Calculations on an ordered monolayer of the phosphonic acid C12H11O3P (R-PO(OH)2 → RPO3H* + ½ H2, R = biphenyl-4-yl) on Cu(111) (clean surface) (Γ = 5.21 molecules nm⁻², 2/cell) with r2SCAN+rVV10 on rev-vdW-DF2 geometries (remark: this kind of calculation missed its lab check; such changes were mostly too negative) yield a ΔΦ of -1.44 eV.